DFT results

| Compound | Case | Functional | Remark | Result |
|---|---|---|---|---|
| bare monoclinic ZrO2(-111) | Cl atom (bonded to Si, and to Zr of the surface; Cl-Si 2.15 Å, Cl-surface Zr 2.81 Å) of intact adsorbed SiHCl3, coverage 0.75 per nm² | HSE06 ΔSCF on r2SCAN+rVV10 geometries | not checked against measurements; at best metastable, as a reacted form is lower | core-level Cl 2p3/2 binding-energy shift (relative to Cl bonded to Si in gaseous SiHCl3) -1.60 eV |
| bare Mo(110) | Cl atom (bonded to Ta, and to Mo of the surface; one of 2 alike) of intact adsorbed TaCl5, coverage 0.89 per nm² | RPBE ΔSCF on r2SCAN+rVV10 geometries | not checked against measurements; at best metastable, as a reacted form is lower | core-level Cl 2p3/2 binding-energy shift (relative to Cl bonded to Ta in gaseous TaCl5, a mean over 5 such atoms, after adding the adsorbate-free surface's work function) -2.50 eV |
| bare Si0.5Ge0.5(100), with buckled dimers (p(2×2)) | Cl atom (bonded to Si; Cl-Si 2.11 Å; one of 4 alike) of intact adsorbed Si2Cl6, coverage 0.82 per nm² | r2SCAN ΔSCF on r2SCAN+rVV10 geometries | not checked against measurements; one random arrangement of the alloy; at best metastable, as a reacted form is lower | core-level Cl 2p3/2 binding-energy shift (relative to Cl bonded to Si in gaseous Si2Cl6) -2.44 eV; initial-state part of the Cl 2p3/2 shift (relative to Cl bonded to Si in gaseous Si2Cl6) -0.52 eV; final-state (screening) part of the Cl 2p3/2 shift (relative to Cl bonded to Si in gaseous Si2Cl6) -1.92 eV |
| pristine GaAs (110) facet | Cl atom (bonded to Zr; one of 2 alike) of intact adsorbed ZrCl4, surface coverage 0.74 nm⁻² | HSE06 ΔSCF on r2SCAN+rVV10 geometries | not checked against measurements | core-level Cl 2p3/2 binding-energy shift (relative to Cl bonded to Zr in gaseous ZrCl4) -2.33 eV |
| bare bixbyite In2O3(111) | Cl atom (bonded to O of the surface) of reacted Cl2 (split into Cl (on O) and Cl (on In)), coverage 0.56 per nm² | HSE06 ΔSCF on r2SCAN+rVV10 geometries | not checked against measurements; other products may be lower; less sure, as electrons probably drifted into a level that the hole pulls down | core-level Cl 2p3/2 binding-energy shift (relative to Cl bonded to Cl in gaseous Cl2) -2.27 eV |
| pristine anatase TiO2(101) | Cl atom (bonded to Si, and to Ti of the surface; one of 2 alike) of intact adsorbed SiHCl3, surface coverage 0.86 nm⁻² | HSE06 ΔSCF on r2SCAN+rVV10 geometries | not checked against measurements; at best metastable, as a reacted form is lower | core-level Cl 2p3/2 binding-energy shift (relative to Cl bonded to Si in gaseous SiHCl3) -0.55 eV |
| pristine Pd(111) | Cl atom (bonded to 3 Pd of the surface) of reacted HCl (split into Cl (on Pd) and H (on Pd)), surface coverage 0.95 nm⁻² | r2SCAN ΔSCF on r2SCAN+rVV10 geometries | not checked against measurements; other products may be lower | core-level Cl 2p3/2 binding-energy shift (relative to Cl bonded to H in gaseous HCl, after adding the adsorbate-free surface's work function) -4.17 eV; initial-state part of the Cl 2p3/2 shift (relative to Cl bonded to H in gaseous HCl, after adding the adsorbate-free surface's work function) 0.57 eV; final-state (screening) part of the Cl 2p3/2 shift (relative to Cl bonded to H in gaseous HCl, after adding the adsorbate-free surface's work function) -4.74 eV |
| MgO(111) after surface hydroxylation, with 13.1 OH/nm² in bridging positions | Cl atom (bonded to Si; accepting 2 H bonds from O; Cl-Si 2.25 Å) of intact adsorbed SiH2Cl2, surface coverage 1.09 nm⁻² | r2SCAN ΔSCF on r2SCAN+rVV10 geometries | not checked against measurements; at best metastable, as a reacted form is lower; a bond of the surface opens | core-level Cl 2p3/2 binding-energy shift (relative to Cl bonded to Si in gaseous SiH2Cl2) -4.89 eV; initial-state part of the Cl 2p3/2 shift (relative to Cl bonded to Si in gaseous SiH2Cl2) -3.66 eV; final-state (screening) part of the Cl 2p3/2 shift (relative to Cl bonded to Si in gaseous SiH2Cl2) -1.23 eV |
| Ge(100)(2×1) with 0.5 ML OH and 0.5 ML H paired on each dimer, with OH confined to one side of the row | Cl atom (in Cl3Ti; bonded to Ti; one of 3 alike) of the adsorbed product of the step O-H* + TiCl4 → O-TiCl3* + HCl, surface coverage 0.78 nm⁻² | HSE06 ΔSCF on r2SCAN+rVV10 geometries | not checked against measurements; the product may have lower forms | core-level Cl 2p3/2 binding-energy shift (relative to Cl bonded to Ti in gaseous TiCl4) -2.24 eV |
| pristine Co(0001) | Cl atom (in Cl3Ti; bonded to Ti, and to Co of the surface; one of 3 alike) of the adsorbed product of the step TiCl4 → TiCl3* + Cl*, surface coverage 1.19 nm⁻² | r2SCAN ΔSCF on r2SCAN+rVV10 geometries | not checked against measurements; the product may have lower forms | core-level Cl 2p3/2 binding-energy shift (relative to Cl bonded to Ti in gaseous TiCl4, after adding the adsorbate-free surface's work function) -2.29 eV; initial-state part of the Cl 2p3/2 shift (relative to Cl bonded to Ti in gaseous TiCl4, after adding the adsorbate-free surface's work function) 0.11 eV; final-state (screening) part of the Cl 2p3/2 shift (relative to Cl bonded to Ti in gaseous TiCl4, after adding the adsorbate-free surface's work function) -2.40 eV |
| symmetrically dimerized bare diamond(100)(2×1) surface | Cl atom (bonded to Mo, and to C of the surface) of intact adsorbed MoO2Cl2, surface coverage 0.99 nm⁻² | r2SCAN ΔSCF on r2SCAN+rVV10 geometries | not checked against measurements; partly dissociated, with a bond stretched by over 18% | core-level Cl 2p3/2 binding-energy shift (relative to Cl bonded to Mo in gaseous MoO2Cl2) -0.95 eV; initial-state part of the Cl 2p3/2 shift (relative to Cl bonded to Mo in gaseous MoO2Cl2) 0.56 eV; final-state (screening) part of the Cl 2p3/2 shift (relative to Cl bonded to Mo in gaseous MoO2Cl2) -1.51 eV |
| pristine W(110) | Cl atom (bonded to Si) of intact adsorbed SiCl4, surface coverage 0.88 nm⁻² | r2SCAN ΔSCF on r2SCAN+rVV10 geometries | not checked against measurements; at best metastable, as a reacted form is lower; a charge-transfer final state, so the main line may lie higher | core-level Cl 2p3/2 binding-energy shift (relative to Cl bonded to Si in gaseous SiCl4, after adding the adsorbate-free surface's work function) -1.03 eV; final-state (screening) part of the Cl 2p3/2 shift (relative to Cl bonded to Si in gaseous SiCl4, after adding the adsorbate-free surface's work function) -2.31 eV |
| hydroxyl-covered monoclinic HfO2(001) with a bridging OH density of 7.6 × 10¹⁴ cm⁻² | Cl atom (bonded to Hf, and to Hf of the surface; accepting an H bond from O) of intact adsorbed HfCl4, surface coverage 0.95 nm⁻² | r2SCAN ΔSCF on r2SCAN+rVV10 geometries | not checked against measurements; partly dissociated, with a bond stretched by over 18% | core-level Cl 2p3/2 binding-energy shift (relative to Cl bonded to Hf in gaseous HfCl4) -2.25 eV; initial-state part of the Cl 2p3/2 shift (relative to Cl bonded to Hf in gaseous HfCl4) -0.98 eV; final-state (screening) part of the Cl 2p3/2 shift (relative to Cl bonded to Hf in gaseous HfCl4) -1.27 eV |
| hydroxylated wurtzite ZnO(10-10), with 3.0 terminal OH, 3.0 bridging OH and 3.0 H2O per nm² | Cl atom (in Cl3Zr; bonded to Zr; accepting an H bond from O; one of 3 alike) of the adsorbed product of the step O-H* + ZrCl4 → O-ZrCl3* + HCl, coverage 0.75 per nm² | PBEsol ΔSCF on r2SCAN+rVV10 geometries | not checked against measurements; the product may have lower forms | core-level Cl 2p3/2 binding-energy shift (relative to Cl bonded to Zr in gaseous ZrCl4) -3.03 eV |
| hexagonal La2O3(0001) hydroxylated to 10.0 OH groups/nm² | Cl atom (in AlCl; bonded to Al) of the adsorbed product of the step O-H* + O-AlMeCl* → (O)2AlCl* + CH4 (earlier: AlMe2Cl monomer binds at O-H and loses Me as CH4), surface coverage 0.83 nm⁻² | r2SCAN ΔSCF on r2SCAN+rVV10 geometries | not checked against measurements; one of several forms of this termination; the surface is metastable, as it has a lower form; the product may have lower forms; a little less sure, as it converged slowly | core-level Cl 2p3/2 binding-energy shift (relative to Cl bonded to Al in gaseous AlMe2Cl) -2.78 eV; final-state (screening) part of the Cl 2p3/2 shift (relative to Cl bonded to Al in gaseous AlMe2Cl) -0.91 eV |
| a-Si3N4 with 4.3 NH2/nm² and 4.3 NH/nm² | Cl atom (bonded to Ta; accepting an H bond from N; one of 5 alike) of intact adsorbed TaCl5, surface coverage 0.86 nm⁻² | HSE06 ΔSCF on r2SCAN+rVV10 geometries | not checked against measurements; one small patch, and a learned potential made the glass; the surface is metastable, as it has a lower form; a bond of the surface opens | core-level Cl 2p3/2 binding-energy shift (relative to Cl bonded to Ta in gaseous TaCl5, a mean over 5 such atoms) -3.42 eV |